Calculated properties

Q: What does r2SCAN+rVV10 with HSE06 band edges give for C2/m CuAl(11-2) on Fddd InOF(101) (remark: this method failed a lab check: a barrier's change between two metals on one substrate)?
A: The barrier height ΦBn is -0.09 eV and the barrier height ΦBp is 3.24 eV.

Task: estimate the r2SCAN with HSE06 band edges result for the Lu3Si5/O-terminated diamond(111) interface (remark: this method failed its lab check).
Answer: barrier height ΦBn 4.28 eV and barrier height ΦBp 1.02 eV

Task: estimate the r2SCAN+rVV10 with HSE06 band edges result for the monolayer SnSe2/ZrSiS interface (remark: this method failed a lab check: a barrier's change between two contacts, against spectra).
Answer: barrier height ΦBn 0.213 eV and barrier height ΦBp 1.222 eV

Task: estimate the r2SCAN with HSE06 band edges result for the GdB2/ZnO(10-10) interface (remark: this method failed its lab check; 4f levels left out).
Answer: barrier height ΦBn -0.37 eV and barrier height ΦBp 2.86 eV

Q: What does r2SCAN+rVV10 with HSE06 band edges give for rhombohedral Pd20Te7(10-11)/hexagonal AlN(10-10) (remark: this method failed a lab check: a barrier's change between two metals on one substrate)?
A: The barrier height ΦBn is 3.29 eV and the barrier height ΦBp is 2.36 eV.

Q: What does r2SCAN+rVV10 with HSE06 band edges give for P-421c Pd4S(001) on Pnna GeAsSe(001) (remark: this method failed a lab check: a barrier's change between two metals on one substrate)?
A: The barrier height ΦBn is 0.93 eV and the barrier height ΦBp is 1.35 eV.

Task: estimate the r2SCAN+rVV10 with HSE06 band edges result for the interface between In(101) and Zr-ended orthorhombic perovskite-structured SrZrO3(101).
Answer: barrier height ΦBn 1.54 eV

Q: What does r2SCAN with HSE06 band edges give for the ScPt/4H-SiC(000-1) interface (remark: this method failed its lab check)?
A: The barrier height ΦBn is 1.66 eV and the barrier height ΦBp is 1.47 eV.